First-principles data

DFT (LDA) run on (001)-oriented FePSe surface (P2_1/c, no. 14), 10.6 Å thick film (remark: doubtful: it includes the strain energy of another functional's geometry) finished: surface formation energy = 0.9 J/m2
hybrid DFT (HSE06) run on Sc4RhPd2Ag (R-3m), (10-10) surface, 6.7 Å film (remark: doubtful: it includes the strain energy of another functional's geometry) finished: surface formation energy = 1.4 J/m2
DFT-PBEsol run on (101)-oriented NbPt3Al2 surface (P4/mmm, no. 123), 8.2 Å thick film finished: surface formation energy = 2.0 J/m2
DFT (r2SCAN) run on (11-20)-oriented CaIrGaAl surface (R3m, no. 160), 8.5 Å thick film finished: surface formation energy = 1.3 J/m2
hybrid DFT (HSE06) run on (110)-oriented ordered In0.5Al0.5S surface (C2/m, no. 12), 15.2 Å thick film (remark: doubtful: it includes the strain energy of another functional's geometry) finished: surface formation energy = 0.6 J/m2
hybrid DFT (HSE06) run on (11-20)-oriented InB2P2As surface (P3m1, no. 156), 3.5 Å thick film (remark: doubtful: it includes the strain energy of another functional's geometry) finished: surface formation energy = 0.4 J/m2
DFT (r2SCAN) run on (10-10)-oriented MgPb2S2Se surface (P-3m1, no. 164), 14.0 Å thick film finished: surface formation energy = 0.4 J/m2
vdW-DF-cx run on In4GaAsSb4 (I-4m2), (100) surface, 4.5 Å film (remark: doubtful: it includes the strain energy of another functional's geometry) finished: surface formation energy = 0.5 J/m2